We ran DFT-PBEsol on the band of the symmetric C-H stretch of CH3 bonded to three Mo (one mode per cell) at the reacting site after the step AlMe2(OiPr) → AlMe(OiPr)* + Me* on bare Mo(110) (1.1 nm² cell) (remark: such values missed their lab check in r2SCAN+rVV10; the product may have lower forms) and found that its harmonic vibrational frequency is 2612 cm^-1.
When the band of the rock of CH3 bonded to Si (the higher in wavenumber of 2 such; 4 modes per cell) at the reacting site after the step O-H* + SiMe3(NC4H8) → O-SiMe2(NC4H8)* + CH4 on hydroxylated α-cristobalite SiO₂(101) (single silanols, 4.9 OH/nm²) (lateral cell size 1.6 nm²) is calculated with DFT-PBEsol (remark: such values missed their lab check in r2SCAN+rVV10; the product may have lower forms), the harmonic vibrational frequency (intensity-weighted average) is 821 cm^-1.
When the Al–vacancy complex (Al_Zn–v_Zn) in zincblende ZnS (F4̄3m, #216) (charge -1, Cs symmetry, local vibrational mode: the 2nd highest of 5 found about its light atoms) is calculated with PBEsol at r²SCAN's lattice (remark: the defect has a further local mode, which wasn't calculated), the harmonic vibrational frequency (64-site supercell, single k-point) is 399 cm^-1.
When O on Se's site next to interstitial H in 2H-WSe2 (P63/mmc) (2H polytype, at the measured lattice, charge 0, C3v symmetry, local vibrational mode: the highest of 4, mainly a stretch of O-H) is calculated with DFT-r2SCAN (remark: a nearby empty level may soften the modes too much), the harmonic frequency is 3314 cm^-1, the harmonic vibrational frequency (72-site supercell, single k-point) is 3229 cm^-1, the ω_harm (defect H → D) is 2415 cm^-1 and the harmonic wavenumber after ¹⁶O → ¹⁸O isotopic substitution of the defect's oxygen is 3303 cm^-1.
When the band of the O-C stretch of CH2 bonded to C and O (mixed with the C-C stretch of CH3 bonded to C; 2 modes per cell) at the reacting site after the step O-H* + Si(OEt)4 → O-Si(OEt)3* + EtOH on amorphous InGaZnO₄ surface with 6.9 OH groups per nm² (lateral cell size 1.2 nm²) is calculated with DFT-PBEsol (remark: such values missed their lab check in r2SCAN+rVV10; one small patch, and a learned potential made the glass; the product may have lower forms), the harmonic vibrational frequency (intensity-weighted average) is 1060 cm^-1.
When the band of the bend of CH bonded to two C (the 7th highest in wavenumber of 9 such; one mode per cell) at the reacting site after the step Si-H* + SiPh(OMe)3 → Si-SiPh(OMe)2* + MeOH on 2×1-reconstructed (100) face of silicon with one hydrogen atom chemisorbed on every dimer atom (lateral cell size 1.2 nm²) is calculated with r²SCAN+rVV10 (remark: the product may have lower forms), the harmonic vibrational frequency is 871 cm^-1 and the harmonic band position after H → D exchange is 678 cm^-1.
We ran HSE06 at r²SCAN's lattice on the Si–O complex (Si_Ga–Oᵢ) in monoclinic Ga₂O₃ (charge +1, at a 4-fold site of Ga and a 3-fold site of O, Cs symmetry, local vibrational mode: the 3rd highest of 5) (remark: its lab check passed, but had no case like this) and found that its harmonic frequency is 946 cm^-1.
We ran DFT-r2SCAN on the B–H complex (B_In–Hᵢ) in zincblende InP (F4̄3m, #216) (charge -1, C3v symmetry, local vibrational mode: the 2nd highest of 7 found about its light atoms, a bend or wag of H across its bond to B, 2-fold degenerate) (remark: the defect has a further local mode, which wasn't calculated) and found that its harmonic frequency is 998 cm^-1, its harmonic vibrational frequency (64-site supercell, single k-point) is 992 cm^-1 and its ω_harm (defect H → D) is 716 cm^-1.
We ran DFT-r2SCAN on the B–P complex (B_Ge–P_Ge) in Ge-I (at the measured lattice, charge 0, C3v symmetry, local vibrational mode: the 3rd highest of 4, 2-fold degenerate) and found that its harmonic frequency is 324 cm^-1 and its harmonic vibrational frequency (64-site supercell, single k-point) is 327 cm^-1.
We ran PBEsol at r²SCAN's lattice on the Mg–N complex (Mg_Al–N_O) in rhombohedral LaAlO₃ (R3̄c, #167) (charge +4, C1 symmetry, local vibrational mode: the 2nd highest of 4 found about its light atoms, mainly a stretch of O-N) (remark: its lab check passed, but had no case like this) and found that its harmonic frequency is 1088 cm^-1.
We ran rev-vdW-DF2 on the band of the skeletal bend at CH bonded to two C and Ru (mixed with the Ru-C stretch of CH bonded to two C and Ru; the lower in wavenumber of 2 such; 2 modes per cell) at the reacting site before the step C5H5* + H* → CpH (earlier: CpH dissociates at a bond to H) on clean (0001) surface of ruthenium (lateral cell size 1.0 nm²) (remark: such values missed their lab check in r2SCAN+rVV10) and found that its harmonic vibrational frequency (intensity-weighted average) is 590 cm^-1.
We ran r²SCAN+rVV10 on the band of the bend of CH bonded to two C and Ir (mixed with the C-C stretch of CH bonded to two C and Ir; the 4th highest in wavenumber of 5 such; 4 modes per cell) at the reacting site after the step RuCp2 → Ru(C5H5)* + C5H5* on bare Ir(111) (1.0 nm² cell) (remark: such values missed their lab check in r2SCAN+rVV10; the product may have lower forms) and found that its harmonic vibrational frequency (intensity-weighted average) is 937 cm^-1 and its harmonic band position after H → D exchange is 748 cm^-1.
When the As–P complex (As_Si–P_Si) in 4H-SiC (P6₃mc, #186) (4H polytype, charge 0, Cs symmetry, local vibrational mode: the 2nd highest of 2, mostly of atoms other than the defect's P, in a phonon gap) is calculated with DFT-r2SCAN (remark: its lab check passed, but had no case like this; the structure may be metastable in r2SCAN), the harmonic frequency is 650 cm^-1.
We ran PBEsol at r²SCAN's lattice on the vacancy–H complex (v_In–Hᵢ) in CuAu-type InGaAs₂ (In and Ga in alternate (001) planes (the real alloy is mostly random), charge -2, Cs symmetry, local vibrational mode: the highest of 3, mainly a stretch of As-H) and found that its harmonic vibrational frequency (64-site supercell, single k-point) is 2020 cm^-1.
When the B–Ga complex (B_Mg–Ga_Mg) in B1 MgO (charge +2, Cs symmetry, local vibrational mode: the highest of 4) is calculated with HSE06 at r²SCAN's lattice (remark: its lab check passed, but had no case like this), the harmonic frequency is 1183 cm^-1.
When the band of the Al-O stretch of O bonded to two Al and Ru (mixed with the Ru-O stretch of O bonded to two Al and Ru; one mode per cell) at the reacting site after the step O-H* + RuCp2 → O-Ru(C5H5)* + CpH on α-Al₂O₃(0001) (hydroxylated, bridging OH: 15.3 nm⁻²) (lateral cell size 1.4 nm²) is calculated with rev-vdW-DF2 (remark: such values missed their lab check in r2SCAN+rVV10; the product may have lower forms), the harmonic vibrational frequency is 750 cm^-1.
We ran PBEsol at r²SCAN's lattice on the Si–Sr complex (Si_Hf–Sr_Hf) in polar orthorhombic HfO₂ (Pca2₁, #29) (charge -2, C1 symmetry, local vibrational mode: the highest of 3) (remark: its lab check passed, but had no case like this) and found that its harmonic frequency is 846 cm^-1.
We ran DFT-r2SCAN on Hf on La's site next to Si on La's site in hexagonal La2O3 (P-3m1) (charge +2, at a 4-fold site of O, C1 but nearly Cs symmetry, local vibrational mode: the highest of 4 found about its light atoms, mainly a stretch of O-Si) (remark: its lab check passed, but had no case like this) and found that its harmonic frequency is 883 cm^-1, its harmonic frequency with the defect's ²⁸Si replaced by ³⁰Si is 869 cm^-1 and its harmonic vibrational frequency with ¹⁸O substituted for ¹⁶O at an O site 1.64 Å from the defect Si atom is 863 cm^-1.
We ran DFT-r2SCAN on Be at the Ga position in zincblende GaP (charge -1, Td symmetry, local vibrational mode: the highest of 3, 3-fold degenerate) and found that its harmonic frequency is 513 cm^-1 and its harmonic vibrational frequency (64-site supercell, single k-point) is 492 cm^-1.
When the N–vacancy complex (N_O–v_O) in bixbyite Sc₂O₃ (charge +1, C1 symmetry, local vibrational mode: the only one, mainly a stretch of Sc-N) is calculated with DFT-r2SCAN (remark: its lab check passed, but had no case like this), the harmonic frequency is 757 cm^-1 and the harmonic frequency ω with nitrogen-15 substituted for the defect's nitrogen-14 atom is 741 cm^-1.
When the band of the bend of CH bonded to two C and W (mixed with the bend of CH bonded to two C and three W; C-C stretch of CH bonded to two C and W; the higher in wavenumber of 2 such; one mode per cell) at the reacting site after the step RuCp2 → Ru(C5H5)* + C5H5* on clean (110) surface of tungsten (lateral cell size 1.1 nm²) is calculated with DFT-PBEsol (remark: such values missed their lab check in r2SCAN+rVV10; the product may have lower forms), the harmonic vibrational frequency is 971 cm^-1.
When the B–vacancy complex (B_Ga–v_Ga) in alpha-GaN (charge -2, C1 symmetry, local vibrational mode: the 5th highest of 5 found about its light atoms, mostly of atoms other than the defect's B, in a phonon gap) is calculated with DFT-r2SCAN (remark: its lab check passed, but had no case like this; the defect has a further local mode, which wasn't calculated), the harmonic frequency is 361 cm^-1, the harmonic wavenumber ν̃ after ¹¹B → ¹⁰B isotope substitution of the defect boron atom is 362 cm^-1 and the ν̃_harm (¹⁴N → ¹⁵N at an N 1.59 Å from the defect B) is 354 cm^-1.
We ran rev-vdW-DF2 on the band of the free N-H stretch of hydrogen-bonded NH2 bonded to Al (one mode per cell) at the reacting site before the step N-H* + N-Hf(NH2)3* → (N)2Hf(NH2)2* + NH3 (earlier: HfCl4 binds at N-H and loses Cl as HCl, then NH3 replaces the grafted group's Cl with NH2, releasing HCl (three times)) on AlN(101̄0) surface with each top-layer Al capped by one NH₂ and each top-layer N by one H (lateral cell size 0.9 nm²) and found that its harmonic vibrational frequency is 3473 cm^-1.